methylated amorphous SiO₂ with 2.8 × 10¹⁴ Si-CH₃/cm² and 1.4 × 10¹⁴ OH/cm² (SiOCH model), reaction [C5H15N2Si]* + Ru(tmm)(CO)3 → [C5H15N2Si]Ru(tmm)(CO)2* + CO (Ru(tmm)(CO)3 = tricarbonyl(trimethylenemethane)ruthenium) at a full inhibitor layer of tris(dimethylamino)(methyl)silane (bound by SiMe(NMe2)3 + H* → SiC5H15N2* + C2H7N; 0.7 per nm²), A = 1.45 nm², P = 10 Pa
functional: transition-state theory on rev-vdW-DF2//r2SCAN+rVV10
remark: not checked against measurements; an unconfirmed saddle; one patch of a glass that a learned potential made; the slab may have a lower form; with estimated vibrations
log10[k(250 °C)/s⁻¹] for the adsorbed precursor state reacting: -6.0